Task: estimate the r2SCAN result for Ag substituting for Pd (site 2 of 3) in PtPd5 (P-6m2) (1 in 45).
Answer: a-axis lattice constant 2.738 Å, unit-cell edge length c 13.93 Å, average distance from the dopant site to its 12 nearest neighbors 2.785 Å and volume change per atom 0.227 %

Q: What does PBEsol give for gold incorporated on the copper sublattice (site 1 of 2) in trigonal Co7Ag5Cu2 (P3m1) (dopant: Au, 16.7%)?
A: The a-axis lattice constant is 2.643 Å, the unit-cell edge length c is 30.24 Å, the average distance from the dopant site to its 12 nearest neighbors is 2.681 Å and the volume change per atom is 0.929 %.

Q: What does r2SCAN give for orthorhombic Hf2ZrNbN4 (Pmm2)?
A: The a-axis lattice constant is 3.187 Å, the unit cell dimension b is 4.514 Å and the unit-cell edge length c is 6.406 Å.

Q: What does PBEsol give for Sb substituting for Se in Pb2SeS (P4/mmm) (under +0.75% of biaxial strain in the (001) plane, 1 in 8)?
A: The a-axis lattice constant is 4.281 Å, the unit-cell edge length c is 6.003 Å, the average distance from the dopant site to its 6 nearest neighbors is 3.060 Å and the volume change per atom is 0.147 %.

Task: estimate the r2SCAN result for bismuth incorporated on the silicon sublattice in tetragonal Zr2TaSi2 (P4/mbm) (dopant: Bi, 12.5%).
Answer: a-axis lattice constant 6.936 Å, unit-cell edge length c 3.802 Å, average distance from the dopant site to its 9 nearest neighbors 2.861 Å and volume change per atom 3.826 %

Q: What does HSE06 give for monoclinic HgZn2SeTe2 (Pm)?
A: The a-axis lattice constant is 7.529 Å, the unit cell dimension b is 4.348 Å, the unit-cell edge length c is 10.63 Å and the interaxial angle β in the conventional cell is 90.19 °.

Q: What does r2SCAN give for Na6OTe2 (P-3m1)?
A: The a-axis lattice constant is 6.814 Å and the unit-cell edge length c is 5.199 Å.

Task: estimate the rVV10 result for Nb2Pt3S8Se2 (P-3m1).
Answer: a-axis lattice constant 3.573 Å and unit-cell edge length c 27.70 Å

Task: estimate the r2SCAN+D3(BJ) result for monoclinic ZrPtSSe3 (Pm).
Answer: a-axis lattice constant 5.957 Å, unit cell dimension b 3.704 Å and unit-cell edge length c 6.103 Å

Task: estimate the r2SCAN result for hexagonal Y6AlSb2 (P-62m).
Answer: a-axis lattice constant 8.239 Å, unit-cell edge length c 4.366 Å, density 5.202 g/cm³, mean nearest-neighbour distance 3.129 Å and smallest interatomic separation 3.032 Å

Q: What does r2SCAN give for copper incorporated on the gallium sublattice in tetragonal La2Au4GaGe3 (P-4m2) (on 1 of 4 sublattice sites)?
A: The a-axis lattice constant is 4.428 Å, the unit-cell edge length c is 10.62 Å, the average distance from the dopant site to its 4 nearest neighbors is 2.626 Å and the volume change per atom is -0.448 %.

Task: estimate the r2SCAN result for tetragonal Mn2IrCo3Ga2 (P-4m2).
Answer: a-axis lattice constant 4.100 Å and unit-cell edge length c 5.794 Å